DFT (PBE) run on PdPt₇GeSi₇ in P1 (remark: doubtful: it includes the strain energy of another functional's geometry) finished: energy of mixing from Pt8GeSi7 and Pd8GeSi7 in the Pm structure = -2.386 meV/atom
DFT (PBE) run on ordered Pd₃PtGe₀.₅Si₃.₅ in Pm (remark: doubtful: it includes the strain energy of another functional's geometry) finished: energy of mixing from Pt8GeSi7 and Pd8GeSi7 in the Pm structure = -8.229 meV/atom